Calculated properties

According to MACE-MPA-0 (machine-learned potential), Ag2HgSiSe2Te2 in Pm (-1.2% uniaxial strain along [001]) has a strain-induced change in total energy of 0.434 meV/atom and a uniaxial stress σ (positive in tension) of -0.384 GPa.
At the PET-OMat-S (machine-learned potential) level, Fe8Al in I4/mmm shows an arithmetic mean of the Voigt and Reuss shear moduli of 77.94 GPa, an E_Hill of 196.3 GPa, a C11 of 202.9 GPa, a C12 of 108.4 GPa, a C13 of 100.5 GPa and a C33 of 199.3 GPa.
At the r²SCAN level, VRu in Imma shows a density of states N(E) averaged over approximately EF ± 0.2 eV of 0.862 states/eV per atom and an average electron speed at the Fermi level of 3.778 10⁵ m/s.
According to r²SCAN, TlAgCdS2 in P2/c has a ΔEf of -0.44 eV per atom.